Simulation summary

[vdW-DF] scheelite SrWO4 (I41/a), +4.5% shear strain between [001] and [100]: energy relative to the unstrained cell = 3.197 meV/atom, shear stress = 1.440 GPa
[HSE] CuZr₂As₂ (P6₃/mmc): volume = 17.8 Å³/atom